Simulation summary

r²SCAN predicts that an O atom (bonded to 2 In and 1 Ga; 3.35 Å from the defect) at an O vacancy (charge +2; the missing O was bonded to 2 In and 1 Zn; nearest metals In at 1.9 Å, In at 2.3 Å, Zn at 2.4 Å, Ga at 3.4 Å and Ga at 3.5 Å) in InGaZnO₄ with an amorphous structure (remark: such values missed their lab check; a learned potential made the glass; includes a lasting rearrangement of the glass) has a ¹⁷O quadrupolar coupling constant C_Q of 4.34 MHz and an asymmetry parameter of the nuclear quadrupole interaction of 0.42.

HSE06 on r2SCAN geometries gives an O atom (bonded to 1 In and 2 Ga; to 2 In and 2 Ga without the defect; 3.04 Å from the defect) at an O vacancy (charge 0; the missing O was bonded to 1 In, 1 Ga and 2 Zn; nearest metals Zn at 1.6 Å, Ga at 1.8 Å, Zn at 1.8 Å, In at 2.9 Å and Zn at 3.4 Å) in amorphous In-Ga-Zn oxide (In:Ga:Zn = 2:1:2) (remark: such values missed their lab check; a learned potential made the glass) a ¹⁷O quadrupolar coupling constant C_Q of 4.73 MHz.

r²SCAN gives an O atom (bonded to 2 In and 1 Zn; 3.31 Å from the defect) at interstitial H (charge +1; as a hydroxyl; nearest metals In at 2.6 Å, In at 2.7 Å, In at 2.7 Å, Zn at 2.8 Å and Ga at 3.2 Å) in amorphous In-Ga-Zn oxide (In:Ga:Zn = 2:1:1) (remark: such values missed their lab check; a learned potential made the glass) a ¹⁷O quadrupolar coupling constant C_Q of 4.33 MHz and an asymmetry parameter of the nuclear quadrupole interaction of 0.21.

HSE06 on r2SCAN geometries predicts that an O atom (bonded to 1 In, 1 Ga and 1 Zn at 1.85 to 2.09 Å) in amorphous In-Ga-Zn oxide (In:Ga:Zn = 1:3:2) (defect-free, quenched sample 2) (remark: such values missed their lab check; a learned potential made the glass) has a ¹⁷O quadrupolar coupling constant C_Q of 4.58 MHz.

HSE06 on r2SCAN geometries gives an O atom (bonded to 2 In and 2 Ga; 3.69 Å from the defect) at an O vacancy (charge 0; the missing O was bonded to 3 In and 1 Zn; nearest metals In at 1.7 Å, In at 2.1 Å, Zn at 2.3 Å, In at 2.4 Å and Zn at 3.3 Å) in amorphous 4:1:1 indium-gallium-zinc oxide (remark: such values missed their lab check; a learned potential made the glass; it may ionize in a larger cell) a ¹⁷O quadrupolar coupling constant C_Q of 3.76 MHz.

r²SCAN gives an O atom (bonded to 2 Ga and 1 Zn; 2.85 Å from the defect) (the higher in coupling of 2 such) at an O vacancy holding two H (charge 0; as two H on metals; the missing O was bonded to 3 Ga; nearest metals Ga at 1.6 Å, Ga at 2.2 Å, Ga at 3.1 Å, Zn at 3.2 Å and Ga at 3.3 Å) in non-crystalline Ga-Zn oxide of metal composition Ga:Zn = 2:1 (remark: such values missed their lab check; a learned potential made the glass) a ¹⁷O quadrupolar coupling constant C_Q of 5.37 MHz and an asymmetry parameter of the nuclear quadrupole interaction of 0.33.

LAK on r2SCAN geometries gives an O atom (bonded to 2 In and 1 Zn; to 2 In and 2 Zn without the defect; 3.71 Å from the defect) at interstitial H (charge -1; as a hydroxyl; nearest metals In at 2.5 Å, In at 2.6 Å, In at 2.6 Å, In at 2.7 Å and Zn at 3.4 Å) in amorphous 5:1:3 indium-gallium-zinc oxide (remark: such values missed their lab check; a learned potential made the glass; it may ionize in a larger cell; metals trap two of the electrons, and in HSE06 such forms are almost never as stable as charge +1; includes a lasting rearrangement of the glass) a ¹⁷O quadrupolar coupling constant C_Q of 3.30 MHz.

HSE06 on r2SCAN geometries predicts that an O atom (bonded to 4 Zn; 3.62 Å from the defect) at interstitial H (charge +1; as a hydroxyl; nearest metals Zn at 2.5 Å, Zn at 2.5 Å, Zn at 2.6 Å, Zn at 2.6 Å and Zn at 2.6 Å) in non-crystalline In-Zn oxide of metal composition In:Zn = 1:3 (remark: such values missed their lab check; a learned potential made the glass; includes a lasting rearrangement of the glass; the sign means little, as η is near 1) has a ¹⁷O quadrupolar coupling constant C_Q of 3.02 MHz.

HSE06 on r2SCAN geometries gives an O atom (bonded to 3 In and 1 Zn; 2.90 Å from the defect) at an O vacancy (charge 0; the missing O was bonded to 1 In and 2 Zn; nearest metals In at 1.7 Å, Zn at 1.7 Å, Zn at 2.6 Å, In at 3.5 Å and In at 3.6 Å) in non-crystalline In-Zn oxide of metal composition In:Zn = 5:1 (remark: such values missed their lab check; a learned potential made the glass) a ¹⁷O quadrupolar coupling constant C_Q of -2.11 MHz.

HSE06 on r2SCAN geometries predicts that an O atom (bonded to 4 In; 2.77 Å from the defect) at an O vacancy holding one H (charge +1; as H on metal; the missing O was bonded to 2 In and 2 Zn; nearest metals Zn at 1.8 Å, In at 2.1 Å, In at 2.3 Å, Zn at 2.5 Å and In at 3.1 Å) in amorphous 1:1:2 indium-gallium-zinc oxide (remark: such values missed their lab check; a learned potential made the glass) has a ¹⁷O quadrupolar coupling constant C_Q of 4.78 MHz.